When BSi<sub>2</sub>P (space group No. 122) is calculated with LDA (remark: doubtful: the gap is so narrow that the bands may be inverted), the effective mass of electrons is 0.30 mₑ.
When SiSnGe<sub>2</sub>O<sub>8</sub> (space group No. 44) is calculated with r2SCAN, the effective mass of electrons is 0.28 mₑ.